First-principles data

* TiIrO3 (R3c): DFT-LDA net magnetic moment μ 0.03 μB/atom
* Al3O4 (Imma), at 6 GPa: r2SCAN meta-GGA cell volume per atom 9.2 A^3/atom
* InGaS3 (C2/m), +1% biaxial strain in the (001) plane, other dimensions held: DFT (PBEsol) CBM effective mass 0.11 mₑ
* GeSi4C5 (I-4m2, No. 119): GFN1-xTB (tight binding) (remark: without LO-TO splitting) highest phonon wavenumber at q = 0 (without LO–TO splitting) 754 cm-1
* Hg2Sc3La3C2 (P-4m2, No. 115): DFT (PBEsol) formation energy per atom -0.36 eV atom⁻¹
* WTaZrC3 (P-3m1, No. 164), under uniaxial strain of -2.4% in the [1-100] direction, other dimensions fixed: PET-MAD-S 1.6 (machine-learned potential) E_strain 10.09 meV atom⁻¹, σ_uniaxial (tensile > 0) -12.05 GPa
* YbBaPCl (R3m, No. 160), fixed BaYbPBr cell: DFT (PBE) mean nearest-neighbour (NN) spacing 3.050 Å, mean Cl-site bond distance (CN = 6) 3.358 Å
* MgZnO2 (P3m1): WC calculated band gap 1.76 eV; vs experiment: Mg0.5Zn0.5O (alloy): band gap = 4.5 eV (film)
* Ga2NP (P-6m2, No. 187), fixed Al2NP cell: rev-vdW-DF2 (remark: doubtful) DOS within ~0.2 eV of EF 0.075 states/eV per atom
* W4MoN5 (P-6m2), +3% uniaxial strain along [0001], other dimensions held: revPBE calculated band gap 0.00 eV
* Al3Cu2Ru5 (P2/m, No. 10): PW91 cell volume per atom 13.4 A^3/atom
* Tl6SiGeF14 (Cmmm, No. 65), at p = 3 GPa: r2SCAN meta-GGA hole effective mass (harmonic mean over directions) 1.120 mₑ